Computed values

With r2SCAN+rVV10, we obtain for the reaction O-H* + MoF6 → O-MoF5* + HF at a full inhibitor layer of butylphosphonic acid (bound by BuPO3H2 + OH* → PC4H10O3* + H2O; 3.4 per nm²) on amorphous SiO2 with 4.1 OH per nm² (1.45 nm² cell) (remark: one patch of a glass that a learned potential made; the slab has a lower form) an atoms-in-molecules (AIM) charge of the reacting O atom at the transition state of -1.46 e, an atoms-in-molecules (AIM) charge of the reacting H atom at the transition state of 0.69 e, an atoms-in-molecules (AIM) charge of the reacting Mo atom at the transition state of 3.15 e and an atoms-in-molecules (AIM) charge of the reacting F atom at the transition state of -0.66 e.

With r2SCAN+rVV10, we obtain for the reaction O-H* + HfCp(NMe2)3 → O-Hf(C5H5)(NMe2)2* + HNMe2 (HfCp(NMe2)3 = (cyclopentadienyl)tris(dimethylamido)hafnium) at a full inhibitor layer of butanethiol (bound by BuSH + OH* → C4H9S* + H2O; 3.3 per nm²), less one molecule per cell, on amorphous HfO<sub>2</sub> with 6.7×10¹⁴ OH/cm² (1.19 nm² supercell) (remark: an unconfirmed saddle; one patch of a glass that a learned potential made) an atoms-in-molecules (AIM) charge of the reacting O atom at the transition state of -1.30 e, an atoms-in-molecules (AIM) charge of the reacting H atom at the transition state of 0.55 e, an atoms-in-molecules (AIM) charge of the reacting Hf atom at the transition state of 2.38 e and an atoms-in-molecules (AIM) charge of the reacting N atom at the transition state of -1.24 e.

Calculations on the reaction [C2H3O2]* + AlMe3 → Me* + [C2H3O2]AlMe2* (AlMe3 = trimethylaluminium) at a full inhibitor layer of acetic acid (bound by AcOH + OH* → C2H3O2* + H2O; 5.4 per nm²), less one molecule per cell, on amorphous Al<sub>2</sub>O<sub>3</sub> with 7.2×10¹⁴ OH/cm² (1.11 nm² supercell) with r2SCAN+rVV10 (remark: one patch of a glass that a learned potential made; the reference layer relaxed to a lower form; the slab has a lower form) yield an atoms-in-molecules (AIM) charge of the reacting O atom at the transition state of -1.45 e and an atoms-in-molecules (AIM) charge of the reacting C atom at the transition state of -0.65 e.

Calculations on the reaction C6H9* + H2O → hexyne + OH* at a full inhibitor layer of 3-hexyne (bound by hexyne → C6H9* + ½ H2; 3.3 per nm²) on pristine Mo(110) (1.54 nm² supercell) with r2SCAN+rVV10 yield an atoms-in-molecules (AIM) charge of the reacting O atom at the transition state of -1.20 e and an atoms-in-molecules (AIM) charge of the reacting H atom at the transition state of 0.44 e.